DFT (r2SCAN) gives Zn2PbSe2Te (Immm) a density of 7.009 g/cm³, a mean distance to the nearest neighbour of 2.669 Å, a lattice constant a of 3.917 Å, a lattice constant b of 6.248 Å, a lattice constant c of 12.07 Å and a mean distance from the Zn site to its 6 nearest neighbours of 2.854 Å. DFT (r2SCAN) gives CdCa2Ba (Cmcm) a density of 3.308 g/cm³, a mean distance to the nearest neighbour of 3.374 Å, a lattice constant a of 5.429 Å, a lattice constant b of 12.57 Å, a lattice constant c of 9.707 Å and a mean distance from the Cd site to its 6 nearest neighbours of 3.387 Å.